Computed values

Ga3IrRh2Hf3 [P-62m] was studied in r2SCAN, where its field gradient Vzz (Hf) equals -7.29 ×10²¹ V/m², its field gradient's asymmetry (Hf) equals 0.17, its quadrupole coupling size (Hf) equals 594 MHz and its highest NQR line (Hf) equals 127 MHz.
AuPt3CaB [P6/mmm] was studied in r2SCAN, where its field gradient Vzz (Pt) equals -21.4 ×10²¹ V/m², its field gradient's asymmetry (Pt) equals 0.52, its field gradient Vzz (Au) equals -28.1 ×10²¹ V/m², its field gradient's asymmetry (Au) equals 0.00, its quadrupole coupling size (Au) equals 371 MHz and its highest NQR line (Au) equals 186 MHz.
SnZn2AuSr [I4mm] was studied in r2SCAN, where its field gradient Vzz (Au) equals -3.78 ×10²¹ V/m² and its field gradient's asymmetry (Au) equals 0.00.
IrRu3Ti4 [Pmmm] was studied in r2SCAN, where its field gradient Vzz (Ir) equals 11.6 ×10²¹ V/m², its field gradient's asymmetry (Ir) equals 0.12, its quadrupole coupling size (Ir) equals 228 MHz and its highest NQR line (Ir) equals 114 MHz.